Simulation summary

CuPd2F11 [Ibam] by r2SCAN+rVV10 => calculated E_CBM − E_VBM in the gapped spin channel 1.42 eV